Simulation summary

4-atom Co nanocluster on a single-layer 1T-HfS2 nanosheet, lowest-lying isomer found, unreacted with the support by PBEsol (remark: the same calculation in r2SCAN+rVV10 missed its lab check; the flat form isn't level) -> Eb/n relative to isolated adatoms (positive = attractive) -0.08 eV, E_form per atom (vs. bulk metal) 1.04 eV, cohesive energy per atom of the adsorbed cluster, including its bonding to the surface, vs. free atoms (positive = bound) 4.78 eV
Ir_2 on H-terminated Si(100)-(2×1), one H per dimer atom, most stable structure found, including reactions with the surface by rev-vdW-DF2 (remark: the same calculation in r2SCAN+rVV10 missed its lab check; it reacts with the surface, and a lower structure may well be missing) -> Eb/n relative to isolated adatoms (positive = attractive) 0.23 eV, E_form per atom (vs. bulk metal) 1.61 eV, cohesive energy per atom of the adsorbed cluster, including its bonding to the surface, vs. free atoms (positive = bound) 6.10 eV
adsorbed Mn cluster of size n = 5 on W(110), lowest-lying isomer found, unreacted with the support by PBEsol (remark: the same calculation in r2SCAN+rVV10 missed its lab check) -> Eb/n relative to isolated adatoms (positive = attractive) 0.34 eV, dissociation energy for loss of one atom as an isolated adatom 0.64 eV, cohesive energy per atom of the adsorbed cluster, including its bonding to the surface, vs. free atoms (positive = bound) 4.25 eV, fragmentation energy into adsorbed clusters of 3 and 2 atoms 0.64 eV
adsorbed Pt cluster of size n = 5 on Ta(110), lowest-lying isomer found, unreacted with the support by PBEsol (remark: the same calculation in r2SCAN+rVV10 missed its lab check) -> Eb/n relative to isolated adatoms (positive = attractive) 0.03 eV, dissociation energy for loss of one atom as an isolated adatom 0.08 eV, E_form per atom (vs. bulk metal) -1.27 eV, fragmentation energy into adsorbed clusters of 3 and 2 atoms 0.25 eV
2-atom antimony nucleus on the clean monoclinic HfO2(-111) surface, lowest-lying isomer found, unreacted with the support by PBEsol (remark: the same calculation in r2SCAN+rVV10 missed its lab check) -> Eb/n relative to isolated adatoms (positive = attractive) 1.05 eV, dissociation energy for loss of one atom as an isolated adatom 2.10 eV, cohesive energy per atom of the adsorbed cluster, including its bonding to the surface, vs. free atoms (positive = bound) 2.32 eV
iridium cluster (n = 4) on a bare TiN(111) substrate with an titanium-terminated surface, lowest-lying isomer found, unreacted with the support by PBEsol (remark: the same calculation in r2SCAN+rVV10 missed its lab check; includes a change of the slab's own moment; a larger cell may hold a lower, longer shape; the program warned about an electronic state; the slab's magnetism may be an artefact) -> Eb/n relative to isolated adatoms (positive = attractive) 0.05 eV, dissociation energy for loss of one atom as an isolated adatom 0.08 eV
Sb_6 on the (101) surface of α-cristobalite SiO2 bearing 4.9 F atoms per nm², lowest-lying isomer found, unreacted with the support by HSE06+D3(BJ)//r2SCAN+rVV10 (remark: the same calculation in r2SCAN+rVV10 missed its lab check) -> Eb/n relative to isolated adatoms (positive = attractive) 2.15 eV, cohesive energy per atom of the adsorbed cluster, including its bonding to the surface, vs. free atoms (positive = bound) 2.40 eV, fragmentation energy into adsorbed clusters of 4 and 2 atoms 1.52 eV
Bi_3 on Ru(0001)-(2×2)-O (0.25 ML, hcp sites), lowest-lying isomer found, unreacted with the support by RPBE (remark: the same calculation in r2SCAN+rVV10 missed its lab check; a cluster changed between flat and heaped in this method) -> Eb/n relative to isolated adatoms (positive = attractive) -0.11 eV, dissociation energy for loss of one atom as an isolated adatom -0.02 eV, cohesive energy per atom of the adsorbed cluster, including its bonding to the surface, vs. free atoms (positive = bound) 2.90 eV